GGA-PBEsol gives the (100) surface of Ga3PAs2 (I-4m2) (7.9 Å film) a surface energy of 0.74 J/m².

r2SCAN meta-GGA predicts that ordered Al0.25In0.5Ga0.25As0.75P0.25 (Cm) has a volume of 24.8 Å³ per atom.

GGA-PBEsol gives rock-salt PbTe a lattice constant a of 6.436 Å, a density of 8.341 g/cm³, a mean distance to the nearest neighbour of 3.218 Å and a shortest distance between two atoms of 3.218 Å. In the lab, it shows a = 6.461 Å (single crystal, undoped) and a density of 8.16 g/cm³ (altaite, 293 K).

PBE0@PBE gives alpha-GeS a calculated band gap of 2.62 eV. Experimentally, it has a band gap of 1.8 eV (orthorhombic).

GGA-PBEsol predicts that C54 Si2Ti(001) (Fddd) (10.7 Å thick) (remark: doubtful: it includes the strain energy of another functional's geometry) has a surface energy of 2.22 J/m².

HSE03 predicts that a two-dimensional structure of orthorhombic OPb (2 layers thick) has an electron affinity of 2.13 eV.

revPBE predicts that In2Sn (C2/m) has a density of states within about 0.2 eV of the Fermi level of 0.501 states/eV per atom and a mean Fermi velocity of 11.71 10⁵ m/s.

GGA-PBE predicts that B32 LiZn(111) (14.2 Å thick) has a work function of 2.93 eV.

GGA-PBEsol predicts that B1 SbSc has a density of states within about 0.2 eV of the Fermi level of 0.183 states/eV per atom and a mean Fermi velocity of 7.055 10⁵ m/s.

WC gives a neutral vacant N site (next to 1 Al, 1 Ga and 2 In) in Al2Ga3InN6 (Cm) (36 atoms per supercell, pure elements as reference) (remark: doubtful: it includes the strain energy of another functional's geometry) a defect formation energy of 2.56 eV.

GGA-PBE gives chalcopyrite AgGaS2 a lattice constant a of 5.774 Å, a lattice constant c of 10.62 Å, a density of 4.533 g/cm³, a mean distance to the nearest neighbour of 2.379 Å and a shortest distance between two atoms of 2.318 Å. Measurements on AgGaS2 (I-42d) find a = 5.75 Å (chalcopyrite, 300 K) and a density of 4.58 g/cm³.

GGA-PBE predicts that Au2Ca2Pb (P4/mbm) has a density of states within about 0.2 eV of the Fermi level of 0.408 states/eV per atom.

GGA-PBEsol predicts that GeHfN8SiSn3 (Pm) (remark: doubtful) has a hole mass (harmonic mean over directions) of 1.500 m_e.

GGA-PBEsol gives ordered Sc0.6In0.2Al0.2N (I4mm) a mean electron mass of 0.24 electron masses.

GGA-PBEsol gives a sheet of MgBr2 an ionization potential of 6.71 eV.

GGA-PBEsol predicts that AsPTa (Cm) has a density of states within about 0.4 eV of the Fermi level of 0.119 states/eV per atom.

PET-OMAD-S (machine-learned potential) predicts that Ge2PbPd4Sn (Cc) has a volume of 17.8 Å³ per atom.

GGA-PBE gives CdPbSSe(11-20) (R3m) (4.1 Å thick) an ionization potential of 5.03 eV.

WC predicts that L12 Al3Y has a density of states within about 0.4 eV of the Fermi level of 0.310 states/eV per atom.

GGA-PBEsol gives In2N4ScY (Cm) a volume of 12.6 Å³ per atom.

MS2 gives the (0001) surface of corundum-type In2O3 (R-3c) (9.7 Å film) an electron affinity of 4.92 eV. In the lab, In2O3 (Ia-3) shows an electron affinity of 4.5 eV.

MACE-MPA-0 (machine-learned potential) gives Zr2HfTiO8 (Immm) an energy of mixing from ZrTiO4 and ZrHfO4 in the Cmmm structure of 9.247 meV/atom.

rev-vdW-DF2 gives a sheet of Cr4SO3Br4 a calculated band gap of 0.46 eV.

DFT-LDA gives Bi at the Hg position in Ba2CuHgO4 (P4/mmm) (1 of 4 replaced) (remark: doubtful) a substitution energy of 0.15 eV.

PET-MAD-S 1.6 (machine-learned potential) predicts that the (11-20) surface of AlB2-type YB2 (P6/mmm) (9.8 Å film) has a surface energy of 2.18 J/m².

r2SCAN+rVV10 gives Al2CoRu (R-3m) (remark: doubtful: it includes the strain energy of another functional's geometry) an energy of formation of -0.65 eV per atom.

GGA-PBEsol predicts that AlCrMnSb (P2_1) (remark: doubtful: it includes the strain energy of another functional's geometry) has an energy of formation of 0.10 eV per atom.

GGA-PBE predicts that Na2SnSe3 (P-1) (remark: doubtful: it includes the strain energy of another functional's geometry) has an energy of formation of -0.75 eV per atom.

GGA-PBE gives GeLaO8SiTa (I-4m2) (remark: doubtful: it includes the strain energy of another functional's geometry) an energy of formation of -2.47 eV per atom.

WC gives rock-salt AgCl(001) (8.2 Å thick) (remark: doubtful: it includes the strain energy of another functional's geometry) a surface energy of 0.20 J/m².

GGA-PBE predicts that rock-salt ScSe (Fm-3m) has an energy of formation of -1.60 eV per atom.

r2SCAN meta-GGA gives In2Ni(101) (I4/mcm) (10.3 Å thick) (remark: doubtful) a density of states within about 0.2 eV of the Fermi level of 0.537 states/eV per atom.